{"compound": "amorphous SiO₂ with a surface OH density of 4.1 nm⁻²", "system": "band of the umbrella of CH3 bonded to Si (mixed with the twist of CH2 bonded to C and N; 3 modes per cell) at the reacting site after the step O-H* + SiMe3(NC4H8) → O-SiMe2(NC4H8)* + CH4, cell covering 1.5 square nanometres", "method": "rev-vdW-DF2", "remark": "such values missed their lab check in r2SCAN+rVV10; one small patch, and a learned potential made the glass; the product may have lower forms", "ω_harm (intensity-weighted mean) [1/cm]": 1246}